| Crystal | Symmetry | System | Method | Remark | net magnetic moment μ [μB/atom] |
|---|---|---|---|---|---|
| CoIn2TiO6 | R3, rhombohedral | (0001) in-plane biaxial strain of +1.5% | DFT-PBEsol | - | 0.30 |
| AgMnTiTe4 | Imma, orthorhombic | - | DFT-r2SCAN | - | 0.00 |
| SnReS4 | C2/m | at 2 GPa | HISS | - | 0.47 |
| Na2AuCoO4 | Pm, monoclinic | (100) in-plane biaxial strain of +2%, no out-of-plane cell relaxation | DFT-r2SCAN | - | 0.00 |
| NbMnAl | P63/mmc, hexagonal | lattice fixed to that of NbMnGa | DFT-r2SCAN | - | 0.88 |
| V2MoSe6 | P-6m2, hexagonal | +2% strain along the [11-20] axis, no transverse cell relaxation | DFT-HSE06 | - | 0.22 |
| NiRh3Co4 | P4mm | -2.25% uniaxial strain along [110] | GAM | - | 1.29 |
| CrPt2Cd | P4/mmm | - | BEEF-vdW | - | 0.00 |
| CrAs2Se6 | R3 | +2.4% biaxial strain in the (0001) plane, other dimensions held | rev-vdW-DF2 | - | 0.22 |
| Mn3CoGa4 | P4/mmm | - | DFT-PBEsol | - | 0.90 |
| Mn2CrGeS6 | R3, rhombohedral | +4.5% strain along the [0001] axis, no transverse cell relaxation | DFT-HSE06 | - | 1.03 |
| Hf2VS4Te2 | P3m1, trigonal | - | HSEsol | - | 0.17 |
| lithium ruthenate | C2/c, monoclinic | C2 atomic arrangement with 56% mixed pairs | DFT-HSE06 | - | 0.33 |
| perovskite KNiF3 | Pm-3m | - | TPSS | - | 0.00 |
| Co2NiSn | P4/mmm, tetragonal | lattice fixed to that of Pd2NiSn | GAM | - | 0.90 |
| K2MnGeF6 | R-3, rhombohedral | - | DFT-HSE06 | - | 0.50 |
| TiMn2B4 | Immm | - | PBEsol+SOC | - | 0.56 |
| PdPt2Ni4 | C2/m | - | DFT-r2SCAN | - | 0.62 |
| SbCr2AlO6 | R3, rhombohedral | - | PBEsol+U | - | 0.60 |
| neptunium monosulfide | Fm-3m, cubic | - | DFT (LDA) | - | 1.83 |
| Mn2RhSe4 | C2/m, monoclinic | parallel (FM) spin order | r²SCAN+SOC | - | 0.99 |
| VTi2Si2C5 | P3m1, trigonal | (11-20) in-plane biaxial strain of +3%, no out-of-plane cell relaxation | DFT-HSE06 | doubtful: the cells may be in different spin or electronic states, so their differences needn't come from the stated change | 0.10 |
| V3Te4 | C2/m | - | BEEF-vdW | - | 0.30 |
| WNi7 | Fm-3m, cubic | +2.4% uniaxial strain parallel to [111] | LDA (VWN) | doubtful | 0.00 |
| VPd3 | P63/mmc, hexagonal | - | OFR2 | - | 0.00 |
| CuAl2O4 | Fd-3m | +1% uniaxial strain along [001], other dimensions held | DFT-HSE06 | - | 0.14 |
| CrPt6Pb | P4/mmm, tetragonal | - | PBEsol+SOC | - | 0.35 |
| RbFeCl3 | Pm-3m, cubic | - | MS1 | - | 0.00 |
| RuTaO4 | P2/c, monoclinic | - | PBEsol+SOC | - | 0.16 |
| Zr2VS4Te2 | Cm, monoclinic | - | MS1 | - | 0.16 |
| Mn3AlB4 | Pmmm, orthorhombic | (001) in-plane biaxial strain of +2% | DFT (LDA) | - | 0.23 |
| UNiP2 | P4/nmm, tetragonal | (001) in-plane biaxial strain of +0.5% | DFT-PBEsol | - | 0.27 |